r²SCAN+rVV10 predicts that an isolated slab with 5 metal-atom layers built from bulk ferroelectric Pca21 Hf0.5Zr0.5O2 in the (111) orientation (peroxo species formed by adding 4 O to each surface of a 45 Å² cell, c-axis polarization, Hf and Zr occupying alternate cation planes) (remark: not checked against measurements; includes the effect of the field from its faces' net charge) has an excess normal force per unit width per face along the 7.14 Å cell edge (positive in tension) of -2.46 N/m, a half the slab's total excess 2D stress perpendicular to the 7.14 Å lattice vector (tensile positive) of -1.00 N/m and an abs. excess shear stress (per face, along the 7.14 Å cell axis) of 0.96 N/m.